With DFT (PBEsol), we obtain for ordered Sr0.5Ca0.5Cu2 (Imm2, no. 44) a shear modulus G of 28 GPa and a Young's modulus of 72 GPa.
With r2SCAN meta-GGA, we obtain for Ni24Zn8N7 (Pm-3m) a shear modulus G of 67 GPa and a Young's modulus of 183 GPa.